uncovered (111) face of rhodium, surface Rh atom (bonded to 9 Rh, and to Cl and Mo of the adsorbate; 0.1 Å above the adsorbate-free surface's top heavy atom) beside intact adsorbed MoO2Cl2, surface coverage 1.01 nm⁻²
functional: r2SCAN ΔSCF on r2SCAN+rVV10 geometries
remark: its lab check passed, but had no case like this; at best metastable, as a reacted form is lower
Rh 3d5/2 BE (vs. EF, one-point calibration to experiment): 307.19 eV
Rh 3d5/2 core-level shift with respect to the substrate line: -0.03 eV
initial-state term of ΔEB(Rh 3d5/2) relative to the substrate line: -0.14 eV
Rh 3d5/2 XPS shift due to final-state effects, measured from the substrate's own peak: 0.11 eV